Computed values

formula, space group, case, functional, remark, highest stable defect charge state [e], minimum stable charge q_min [e]
HfZrO4 (HZO), P-1, "Sc atom occupying a Hf lattice site (ScHf), ordered phase of the alloy", r2SCAN with HSE06 band edges, a further charge may be stable; this method missed its lab check, 1, -1
tetragonal MgZnSe2, P-4m2, "Ag interstitial defect (Ag_i), ordered phase of the alloy", r2SCAN+rVV10 with HSE06 band edges, a lower state may be missing; a further charge may be stable, 1, -1